{"compound": "HfTi₅", "space_group": "P-62m", "method": "DFT (r2SCAN)", "imaginary part of the dielectric constant due to interband transitions at 3 eV": 16, "imaginary part of the dielectric constant due to interband transitions at 5 eV": 7.3}
{"compound": "YMoN₃", "space_group": "Ama2", "method": "DFT (r2SCAN)", "ΔE_f [eV/atom]": -1.08}
{"compound": "Ta9NbSeS3", "space_group": "P4mm", "method": "r2SCAN+rVV10", "mean Ta Bader volume [Å3]": 16.6, "mean Nb Bader volume [Å3]": 15.0, "mean Se Bader volume [Å3]": 22.1, "mean S Bader volume [Å3]": 19.0}
{"compound": "Ca₃Ir₂Sn₄", "space_group": "C2/m", "method": "DFT (r2SCAN)", "ΔE_f [eV/atom]": -0.59}
{"compound": "CrTeI", "space_group": "Pmmn", "method": "r2SCAN+rVV10", "resistivity–mean free path product along the worst axis [×10⁻¹⁶ Ω m²]": 869, "transport spin polarisation [%]": 51}
{"compound": "AmGeF7", "space_group": "P21", "method": "DFT (r2SCAN)", "mean Bader charge on americium atoms [e]": 2.40, "mean Bader charge on germanium atoms [e]": 2.84, "mean Bader charge on fluorine atoms [e]": -0.75}
{"compound": "Rb₃Ce₂YSe₆", "space_group": "C2/m", "method": "r2SCAN+rVV10", "largest sphere-integrated spin magnetisation [μ_B]": 1.02}
{"compound": "CaPtH₆", "space_group": "R-3m", "method": "DFT (r2SCAN)", "energy above the hull (EAH) [meV per atom]": 18, "cohesive energy [eV/atom]": 3.18, "crystallographic density D_x [g/cm³]": 5.38, "formation energy E_f calculated with spin–orbit coupling (SOC) [eV/atom]": -0.462}